PBEsol-1/2 run on Al2SrGe2 in P-3m1, No. 164 finished: Eg^dir − Eg (PBEsol-1/2) = 0.21 eV